Calculated properties

crystal & symmetry & case & theory & remark & isotropic ²⁹Si hyperfine coupling a [MHz] & axial ²⁹Si hyperfine coupling b (A∥ = a + 2b) [MHz] \\
\hline
c-elemental silicon & - & vacancy next to Bi on a lattice site, charge 0, spin 1/2, about Cs symmetry, nucleus: Si with 3 Si at 2.34 to 2.35 Å and 1 Bi at 2.71 Å, 4.57 Å from the atom with the most spin & DD-PBE0 on HSE06 geometries & the ground state is unsure; may be spin-contaminated; rough, as it's sensitive to the k-mesh; the isotropic part lacks core polarization & 25.6 & 8.02 \\
4H-carborundum & P6_3mc, hexagonal & Sc on the Si site next to B on the Si site, 4H polytype, charge -1, spin 1/2, on the hexagonal site of Si and the quasi-cubic site of Si, about Cs symmetry, nucleus: Si with 4 C at 1.87 to 1.90 Å, 1.88 Å from the atom with the most spin, mean of 2 alike & DD-PBE0 on HSE06 geometries & the isotropic part lacks core polarization & 26.9 & 0.28 \\